DFT results

Within r2SCAN+rVV10, Sn₄SiC₅ (space group R3m, No. 160) (with the lattice vectors of Ge₄SiC₅) is found to have an average nearest-neighbor distance of 1.905 Å and an average distance from the Sn site to its first coordination shell of 2.043 Å. GaGe (space group F4̄3m, No. 216) (with the lattice vectors of SnGe) was studied in r²SCAN, where its average nearest-neighbor distance equals 2.653 Å and its avg. NN distance at the Ga site (4 neighbors) equals 2.653 Å. Sc₄BAs₂ (space group I4/mmm, No. 139) (with the lattice vectors of Sc₄BSb₂) was studied in r²SCAN, where its average nearest-neighbor distance equals 2.505 Å and its avg. NN distance at the As site (9 neighbors) equals 3.136 Å. Na₂HgSiSSe₃ (space group Cm, No. 8) (with the lattice vectors of Ag₂HgSiSSe₃) was studied in HSE06, where its average nearest-neighbor distance equals 2.348 Å and its avg. NN distance at the Na site (4 neighbors) equals 2.687 Å.